* YSc3In2N6 in P2/m, #10, neutral scandium-site vacancy (site 1 of 2), 24 atoms per supercell, pure elements as reference: HSE06 (remark: doubtful: it includes the strain energy of another functional's geometry) E_f 11.07 eV